Simulation summary

formula & case & method & remark & result \\
\hline
isolated Be⁰–Fe⁰ atom pair & zero of energy at infinitely separated atoms, lowest electronic state obtained & scalar-relativistic CCSD(T) & not checked against measurements; less sure, as one determinant describes the pair poorly & interatomic potential at 1.4 Å 3.205 eV; interatomic potential at 1.5 Å 2.317 eV \\
clean (0001) surface of ruthenium & RuO4 adsorbed on a full inhibitor layer of pivalic acid (bound by tBuCOOH → C5H9O2* + ½ H2; 3.8 per nm²), less one molecule per cell,, 1.57 nm² supercell & r2SCAN+rVV10 & the inhibitors move aside, over an unknown barrier & closest Ru···Ru contact between the adsorbed molecule and the surface 2.62 Å; minimum O(molecule)–Ru(surface) distance 1.89 Å; elevation of the precursor's Ru above the highest non-hydrogen atom of the undisturbed layer -2.6 Å; Bader charge of the adsorbate -1.63 e \\
bare tetragonal W2N(001), of the β-Mo2N type & reaction H2 → H* + H* (with one H going to the surface's N), 1.46 nm² supercell & rev-vdW-DF2//r2SCAN+rVV10 & not checked against measurements; its electronic state is in doubt; the slab has a lower form & E(adsorbed products) − E(separated reactants), with the surface annealed -0.23 eV \\
pristine tungsten (110) substrate & Cl atom (bonded to Si, and to W of the surface) of intact adsorbed SiMe3Cl, coverage 0.88 × 10¹⁴ cm⁻² & r2SCAN+rVV10 & at best metastable, as a reacted form is lower & Cl–Si bond length 2.15 Å; Cl–W bond length to the surface 2.64 Å; height above the topmost non-hydrogen atom of the adsorbate-free surface 2.7 Å \\
bare monoclinic HfO2(-111) & etch step NF3(g) → F (on 1 Hf) + NF2 (on 1 Hf) (NF3 breaking its N-F bond), 1.31 nm² cell & transition-state theory on rev-vdW-DF2//r2SCAN+rVV10 & not checked against measurements & log10 of the pseudo-first-order rate constant in s⁻¹ per free site, from the gas at 1 Torr and 25 °C 3.8; log10 of the pseudo-first-order rate constant in s⁻¹ per free site, from the gas at 1 Torr and 250 °C 3.2; log10 of the pseudo-first-order rate constant in s⁻¹ per free site, from the gas at 1 Torr and 600 °C 3.1; log10 of the kinetic constant in s⁻¹ for the adsorbed molecule passing over the barrier at 25 °C 10.2; log10 of the kinetic constant in s⁻¹ for the adsorbed molecule passing over the barrier at 250 °C 11.5; log10 of the kinetic constant in s⁻¹ for the adsorbed molecule passing over the barrier at 600 °C 12.2 \\
zinc blende Al$_{0.75}$Sc$_{0.25}$N doped with Si on 6.25% of cation sites, charge-compensated by cation vacancies on 2.08% of cation sites & fully relaxed, single Al$_{32}$Sc$_{12}$Si$_3$N$_{48}$ SQS & r2SCAN+rVV10 & - & effective coordination number around N 3.7; average first-shell bond length of N 1.913 Å \\
vacancy left by removing one Si atom from the Si-terminated (10-10) surface of C40 TaSi$_2$ & outermost atoms shifted to the lowest-energy configuration found without enlarging the as-cut cell & r2SCAN + transition-state theory with r2SCAN vibrations & this method missed its lab check on pure metals' adatoms; a lower form of the defect may exist; this form of the face wouldn't be stable in equilibrium & log10 of the defect diffusivity along [010] in cm²/s at 300 °C -11.2; log10(δD_s / cm³ s⁻¹) at 100 °C along [010], stoichiometric crystal -28.6; log10(δD_s / cm³ s⁻¹) at 300 °C along [010], stoichiometric crystal -22.0; log10(δD_s / cm³ s⁻¹) at 400 °C along [010], stoichiometric crystal -20.2 \\
amorphous In-Ga mixed oxide with a molar In-to-Ga ratio of 1:1 & O atom (neighbours Ga at 1.86 Å (which has 3 O), Ga at 1.94 Å (5 O), In at 2.07 Å (7 O); 3.32 Å from the defect) at an O vacancy (charge 0; the missing O was bonded to 1 In and 2 Ga; nearest metals Ga at 1.6 Å, In at 1.6 Å, Ga at 2.7 Å, Ga at 3.0 Å and In at 3.2 Å), broadening width 1 eV, energies corrected to reproduce the experimental peak in ZnO & r2SCAN with a full core hole & such values missed their lab check; a learned potential made the glass & rising-edge energy at 0.25 Mb in the O K-edge absorption spectrum 531.99 eV; O K-edge XAS centroid (528–548 eV) 539.03 eV; O K-edge XAS peak position (1st of 3 peaks) 533.1 eV; position of the 2nd of 3 oxygen K-edge absorption peaks 536.7 eV; O K-edge absorption peak energy (3rd of 3 peaks) 539.8 eV \\
gas-phase addition pathway from WO2Cl2 + BH3 to WH(O)(BH2O)Cl2 & - & transition-state theory with Eckart tunneling on r2SCAN-D4//ωB97X-D3(BJ) & not checked against measurements; in ωB97M-V at 300 °C it's limited by collisions, so only an upper bound; overstated, as the saddle lies below the reactants; may be far slower at low pressure & log₁₀ of the second-order rate constant (cm³ molecule⁻¹ s⁻¹) in the infinite-pressure limit at 100 °C -9.2; log₁₀ of the second-order rate constant (cm³ molecule⁻¹ s⁻¹) in the infinite-pressure limit at 200 °C -9.2; log₁₀ of the second-order rate constant (cm³ molecule⁻¹ s⁻¹) in the infinite-pressure limit at 300 °C -9.1; log₁₀ of the second-order rate constant (cm³ molecule⁻¹ s⁻¹) in the infinite-pressure limit at 400 °C -9.1 \\
non-crystalline In–Ga–Zn oxide with [In]:[Ga]:[Zn] = 2:2:1 & In atom (neighbours O at 2.11, 2.11, 2.13, 2.14, 2.33 and 2.45 Å; nearest metal Ga at 3.01 Å), pristine, quenched model 4 & r2SCAN & not checked against measurements; a learned potential made the glass & initial-state In 1s core-level binding energy shift relative to the In average in the defect-free film -0.01 eV \\
gas-phase reaction AlH2(NCO) → AlH2 + NCO & - & a collision-limit estimate on ωB97M(2)//PBE0-D3(BJ) & not checked against measurements & log10(k∞,max/s⁻¹) at 200 °C -39.8; log10(k∞,max/s⁻¹) at 300 °C -29.7; log10(k∞,max/s⁻¹) at 400 °C -22.6 \\
reaction C$_2$F$_3$⁺(g) → C$_2$F$_2$⁺(g) + F(g) & parent molecule: trifluorovinyl radical & ωB97M-V//ωB97X-D3(BJ) & not checked against measurements; a ground state's spin is unsure & reaction energy for dissociation at 0 K 4.17 eV \\